Simulation summary

| Compound | Symmetry | System | Method | Remark | Change in relaxed ideal work of fracture per H atom (energy at the new surface minus that in the bulk, negative if embrittling) [eV] | Relative change in relaxed cleavage energy compared with the pristine crystal [%] | Relaxed work of separation W_sep (both surfaces combined) [J m-2] |
|---|---|---|---|---|---|---|---|
| aluminium oxide | R-3c, rhombohedral | (01-12) cleavage with H occupying interstitial sites on the fracture plane, corundum lattice, H sheet concentration 4.1 at./nm² (1 per primitive surface unit cell), cell neutral overall, parted between atomic planes initially 1.35 Å apart, both halves ending in O | PBEsol on rescaled r²SCAN geometries | not checked against measurements; may depend on the slab's thickness | -1.96 | -34.7 | 2.40 |
| gallium(III) nitride | P6_3mc, hexagonal | (10-10) cleavage with H occupying interstitial sites on the fracture plane, wurtzite phase, H areal density 6.04 nm⁻², i.e. 1 per in-plane primitive cell, no net charge, cleavage between atomic layers separated by 1.84 Å, mixed Ga/N termination on each side | r²SCAN | not checked against measurements; the guests shear the closed cell, which makes the changes in the works too low | -2.95 | -77.0 | 0.851 |